Simulation summary

a mean-field microkinetic model on rev-vdW-DF2 (worse than guessing on published processes) predicts that Ir-on-Ir(111) thermal ALD with an Ir(EtCp)(1,5-cyclooctadiene) half-cycle followed by the N<sub>2</sub>O half-cycle (doses: 10 Pa for 2 s then 100 Pa for 10 s, with 5 s purges, cod: 1,5-cyclooctadiene) (remark: this model missed its lab check; the model has no sink for the precursor's carbon, so any that stays limits growth; no growth of Ir, with solid C favoured; that may be false, as this functional puts deposition too far uphill; not yet steady) has a net GPC (Ir, 100 °C) of 0.00 atoms/nm².